Simulation summary

crystal & symmetry & system & theory & remark & formation energy [eV] \\
\hline
trigonal MoCu2Al6 & P-3m1, no. 164 & neutral Mo on the Al site (4-fold site), 36-atom cell, from the pure elements & MACE-MPA-0 (machine-learned potential) & - & 1.00 \\
orthorhombic In5Al & Fmmm, no. 69 & neutral Al on the In site (10-fold site), 24-atom cell, In-rich & r2SCAN+rVV10 & doubtful & -0.15 \\
Y8CGe3Te4 & R-3m & neutral Te vacancy (site 1 of 2), 32-atom cell, from the pure elements & r²SCAN & doubtful & 2.98 \\
tetragonal SrCaBi6 & P4/mmm, no. 123 & neutral Bi on the Ca site, 32-atom cell, from the pure elements & GGA-PBEsol & - & 2.77 \\
orthorhombic LaYAuSi3 & Fmmm, no. 69 & neutral native Si interstitial, 24-atom cell, from the pure elements & r2SCAN+SOC & doubtful: it includes the strain energy of another functional's geometry & 2.60 \\
cubic HfMn4In & F-43m, no. 216 & neutral In on the Hf site, 24-atom cell, from the pure elements & r²SCAN & doubtful & 0.71 \\
tetragonal TiMoCo6 & P4/mmm, no. 123 & neutral Ti on the Co site (next to 8 Co and 4 Ti), 32-atom cell, from the pure elements & GGA-PBEsol & - & 0.27 \\
tetragonal HfNi6Sb & P4/mmm, no. 123 & neutral Sb vacancy, 32-atom cell, from the pure elements & r²SCAN & - & 2.37 \\
tetragonal CaRh4P3 & P4/mmm, no. 123 & neutral P vacancy (8-fold site), 32-atom cell, from the pure elements & SCAN+rVV10 & doubtful: it includes the strain energy of another functional's geometry & 3.38 \\
triclinic Pb4SnZnTe6 & P1, no. 1 & neutral Pb vacancy (site 3 of 4), 36-atom cell, from the pure elements & GGA-PBEsol & - & 1.54 \\
tetragonal Ti3Mo2Pt & P4/mmm, no. 123 & neutral H in an interstitial position, 24-atom cell, from the pure elements & GGA-PBEsol & - & -0.40 \\
orthorhombic KPdH & Cmcm, no. 63 & neutral Pd vacancy, 36-atom cell, from the pure elements & optB88-vdW & doubtful: it includes the strain energy of another functional's geometry & 0.45 \\
Pd3Au12In & P4/mmm & neutral Pd vacancy (site 2 of 2), 32-atom cell, from the pure elements & r²SCAN & - & 0.75 \\
trigonal Ni7Au2 & P-31m, no. 162 & neutral Au vacancy, 27-atom cell, Au-rich & PET-OMat-S (machine-learned potential) & - & 0.41 \\
SnTiNb2S8 & - & neutral S vacancy (site 6 of 8) in a sheet, 36-atom cell, from the pure elements & HSE & doubtful: it includes the strain energy of another functional's geometry & 0.39 \\
monoclinic In2PAs & Cm, no. 8 & neutral As on the In site (site 2 of 4), 32-atom cell, from the pure elements & r²SCAN & - & 2.18 \\
monoclinic Ca3Pt2Ga9 & C2/m, no. 12 & neutral Ca on the Pt site, 28-atom cell, from the pure elements & HSE & doubtful: it includes the strain energy of another functional's geometry & 2.39 \\
rhombohedral Hf2CSn & R3m, no. 160 & neutral Hf vacancy (site 1 of 2), 28-atom cell, from the pure elements & SevenNet-0 (machine-learned potential) & - & 3.72 \\
monoclinic ZrCu6Ga6 & C2/m, no. 12 & neutral Ga vacancy (site 1 of 3), 26-atom cell, from the pure elements & HSE & doubtful: it includes the strain energy of another functional's geometry & 1.89 \\
cubic In3Sn & Pm-3m, no. 221 & neutral C in an interstitial position, 32-atom cell, In-rich & optB86b-vdW & doubtful: it includes the strain energy of another functional's geometry & 2.76 \\
In3Se2S & P3m1 & neutral Se vacancy (site 1 of 4), 48-atom cell, from the pure elements & r2SCAN+D3(BJ) & - & 2.66 \\
tetragonal Rb2VCl5Br & I4mm, no. 107 & neutral native vanadium interstitial, 36-atom cell, from the pure elements & r²SCAN & doubtful: the run may have ended in a false, metastable or unconverged electronic or spin state & -3.55 \\
hexagonal Mg15Si & P-6m2, no. 187 & neutral native Si interstitial, 48-atom cell, Si-rich & LDA & doubtful: it includes the strain energy of another functional's geometry & 0.34 \\
monoclinic Ge2Si9C & Cm, no. 8 & neutral Si vacancy (site 2 of 5), 48-atom cell, from the pure elements & LDA & doubtful: it includes the strain energy of another functional's geometry & 2.68 \\
orthorhombic PbTi2SnO6 & Amm2, no. 38 & neutral native Sn interstitial, 30-atom cell, from the pure elements & N12 & doubtful: it includes the strain energy of another functional's geometry & 5.28 \\
cubic CaRh3O4 & Pm-3n, no. 223 & neutral O vacancy, 32-atom cell, from the pure elements & revTPSS & doubtful: it includes the strain energy of another functional's geometry & 3.01 \\
trigonal Zr2N2Te & P-3m1, no. 164 & neutral Te vacancy, 30-atom cell, from the pure elements & SCAN+rVV10 & doubtful: it includes the strain energy of another functional's geometry & 2.34 \\
hexagonal ScAuSi & P-6m2, no. 187 & neutral O in an interstitial position, 24-atom cell, from the pure elements & GGA-PBEsol & doubtful: the cell, or its vacuum, may be too small for this result & -3.02 \\
Mg14ZnGa & P-6m2 & neutral Zn interstitial, 48-atom cell, from the pure elements & PET-OMat-S (machine-learned potential) & doubtful & 0.59 \\
Ba3Au2In7 & C2/m & neutral Ba vacancy (20-fold site), 36-atom cell, from the pure elements & GGA-PBEsol & - & 3.30 \\
trigonal IrPd2Te6 & P-31m, no. 162 & neutral Pd vacancy, 27-atom cell, from the pure elements & BEEF-vdW & doubtful: it includes the strain energy of another functional's geometry & 1.32 \\
Ba2Pd6BSb & C2/m & neutral B interstitial, 30-atom cell, from the pure elements & GGA-PBEsol & - & 0.68 \\